DFT results

When Ni6CoZr in P4/mmm is calculated with PBEsol, the C13 is 169.8 GPa, the C33 is 283.8 GPa, the C44 is 121.9 GPa, the largest local magnetic moment (spin contribution) is 1.907 Bohr magnetons, the Voigt-Reuss-Hill Poisson ratio ν_VRH is 0.318 and the longitudinal wave speed cL in a polycrystal is 5.932 km s⁻¹. When MgHgZnCdS4 in Cm is calculated with PBEsol, the formation enthalpy is -0.74 eV/atom. When CuFeC5N6O in I4mm is calculated with LAK, the net magnetic moment μ is 0.07 μB per atom. We ran HSE06 on La4PSe3 in I4/mmm (remark: doubtful: it includes the strain energy of another functional's geometry) and found that its formation enthalpy is -2.15 eV/atom. We ran r2SCAN+D3(BJ) on C4H8N2OS in P21/c (under an applied pressure of 2 GPa) and found that its d_max from H to its first coordination shell is 1.093 Å and its volume change is -12.32 %. When Zn6NAsBi2 in Fm-3m is calculated with MACE-MPA-0 (machine-learned potential), the formation enthalpy is 0.24 eV/atom. When Ga2LaAg3O6 in C2/m (uniaxial strain ∥ [100]: +2%) is calculated with PBEsol, the atomic volume is 13.9 Å³/atom. When C3Si in Pmma is calculated with r2SCAN, the formation enthalpy is 0.39 eV/atom.